DFT results

the aqueous oxidation of the Si-Si bond of Si(OH)3-SiH(SiH3)2 (a cluster model of silicon) by H2O2, 3 further explicit waters, etchant at 1 mol/L, an alternative to the lowest path found, multistep oxidation / r2SCAN-D4/SMD//B3LYP-D4 (remark: this method missed its lab check) / ΔG‡ at 25 °C (maximum rise in G from the reactants or any prior minimum): 61.8 kJ/mol
oxidation of SiF3-Si(SiH3)(GeH3)2 (a cluster analogue of SiGe) at its Si-Si linkage by H2O2 in aqueous media, 3 additional explicit water molecules, 1 M etchant, stepwise oxidation / r2SCAN-D4/SMD//B3LYP-D4 (remark: this method missed its lab check) / ΔG‡ at 25 °C (maximum rise in G from the reactants or any prior minimum): 30.0 kJ/mol / log10 of the Eyring rate constant per bond (s⁻¹) at 25 °C and 1 M etchant: 7.5
Ge–N bond cleavage in GeF3-NHGe(OH)3 (a cluster model of an oxidized germanium nitride surface) by OH⁻ in aqueous solution, plus 3 explicit H2O, etchant conc. 1 M, proceeding associatively / ωB97M-V/C-PCM//B3LYP-D4 (remark: this method missed its lab check) / ΔG‡ at 25 °C (maximum rise in G from the reactants or any prior minimum): 43.0 kJ/mol / log10 of the Eyring rate constant per bond (s⁻¹) at 25 °C and 1 M etchant: 5.3
the aqueous cleavage of the Ge-Si bond of GeH3-SiH3 (a cluster model of SiGe) by HF with H3O⁺, 3 further explicit waters, etchant at 1 mol/L, its parts already together, an alternative to the lowest path found, dissociative path / ωB97M-V/SMD//B3LYP-D4 (remark: this method missed its lab check; rough, as a constrained structure stands in for a saddle; ωB97M-V's barriers for Ge and SiGe are far above those from measured etch rates) / ΔG‡ at 25 °C (maximum rise in G from the reactants or any prior minimum): 193.2 kJ/mol